{"formula": "Sr2LaRuO6", "sg": "R-3", "xc": "r2SCAN", "E_form [eV per atom]": -2.6}
{"formula": "ordered Mg0.2Cd0.8S", "sg": "I-4", "xc": "r2SCAN+U", "E_form [eV per atom]": -1.0}
{"formula": "MgInAlTe4", "sg": "I-4", "xc": "r2SCAN+rVV10", "E_form [eV per atom]": -0.7}
{"formula": "ordered Hf0.75Ti0.25N", "sg": "R-3m", "xc": "PBEsol", "E_form [eV per atom]": -1.9}
{"formula": "orthorhombic inverse perovskite Sr3SiO", "xc": "r2SCAN", "E_form [eV per atom]": -1.5}
{"formula": "T2-phase Ta5GeB2", "xc": "r2SCAN", "E_form [eV per atom]": -0.7}
{"formula": "ordered PbTe0.5Se0.5", "sg": "R-3m", "xc": "r2SCAN+rVV10", "E_form [eV per atom]": -0.6}
{"formula": "Ag6SiF12", "sg": "R-3", "xc": "r2SCAN", "E_form [eV per atom]": -1.8}
{"formula": "CaSnF6", "sg": "Fm-3m", "xc": "r2SCAN+rVV10", "E_form [eV per atom]": -3.3}
{"formula": "Sr2ZnTeO6", "sg": "I4/m", "xc": "r2SCAN", "E_form [eV per atom]": -2.2}
{"formula": "Y3Au", "sg": "Pnma", "xc": "r2SCAN", "E_form [eV per atom]": -0.5}
{"formula": "Nb5H4", "sg": "I4/m", "xc": "r2SCAN", "E_form [eV per atom]": -0.2}
{"formula": "PrTiN2", "sg": "Pmmn", "xc": "r2SCAN", "E_form [eV per atom]": -1.7}
{"formula": "K4ZnAs2", "sg": "R-3m", "xc": "r2SCAN+rVV10", "E_form [eV per atom]": -0.6}
{"formula": "HfTiN2", "sg": "P4/mmm", "xc": "r2SCAN", "E_form [eV per atom]": -1.9}
{"formula": "Sc4SiS3", "sg": "I4/mmm", "xc": "r2SCAN", "E_form [eV per atom]": -1.8}
{"formula": "In2Te", "sg": "P-3m1", "experiment": "In2Te (phase not stated): formation enthalpy -19 kcal/mol (298 K)", "xc": "r2SCAN+rVV10", "E_form [eV per atom]": -0.1}
{"formula": "Na2NbH6", "sg": "P-62m", "xc": "r2SCAN", "E_form [eV per atom]": -0.2}
{"formula": "Rb3CoBr5", "sg": "Pnma", "xc": "r2SCAN+U+rVV10", "E_form [eV per atom]": -1.6}
{"formula": "SbAsTe3", "sg": "C2/m", "xc": "r2SCAN+rVV10", "E_form [eV per atom]": -0.1}
{"formula": "TiRuO4", "sg": "Cmmm", "xc": "r2SCAN", "E_form [eV per atom]": -2.2}
{"formula": "CaGaN", "sg": "P4/nmm", "xc": "r2SCAN", "E_form [eV per atom]": -0.9}
{"formula": "Mn2CoGe", "sg": "Imm2", "xc": "r2SCAN", "E_form [eV per atom]": -0.1}
{"formula": "TbTiGe", "sg": "I4/mmm", "xc": "r2SCAN", "E_form [eV per atom]": -0.8}